- rhombohedral ZnIn4P4S [R3m]: HSE06 calculated min. direct gap 1.38 eV
- orthorhombic PrAsTe [Pnma]: r2SCAN+rVV10 minimum swap energy ΔE_swap over pairs of unlike atoms 1.08 eV
- tetragonal ZrPt2In7 [I4/mmm]: r2SCAN mass density 9.69 g cm⁻³, ΔE vs. competing phases 18 meV/atom, cohesive energy (E_coh) 3.87 eV per atom, N(E_F) 0.29 per eV per atom
- Ca4BiBr5 [C2/m]: r2SCAN+rVV10 mass density 3.87 g cm⁻³, ΔE vs. competing phases 29 meV/atom, cohesive energy (E_coh) 3.86 eV per atom
- monoclinic Cu2HgGeSeS3 [Cm]: r2SCANh volume 20.6 Å³/atom
- tetragonal CdGa2SnN4 (102) surface [I-42m]: r2SCAN E_surf 1.63 J m⁻²
- tetragonal Fe2GeSi (102) surface [P4/mmm], no spin: PBEsol E_surf 1.59 J m⁻²
- orthorhombic Sc3MgAl [Cmcm]: r2SCAN+rVV10 ΔH_f -0.23 eV per atom
- hexagonal CsK3 (20-21) surface [P63/mmc]: r2SCAN+rVV10 vacuum work function 2.26 eV
- rhombohedral ScAsO3 (01-18) surface [R3c]: r2SCAN E_surf 0.17 J m⁻²
- orthorhombic Pu11Ru4Sn9 [Cmmm]: r2SCAN largest atom-resolved magnetic moment 5.39 μB, saturation magnetisation μ_0M_s 1.13 T, absolute DOS spin polarization at E_F 61 %, E(lowest non-FM order) − E(FM) 20 meV per magnetic atom
- orthorhombic Hg2CdTe2S [Cmc21]: r2SCAN+rVV10 mass density 7.10 g cm⁻³, ΔE vs. competing phases 56 meV/atom, cohesive energy (E_coh) 2.13 eV per atom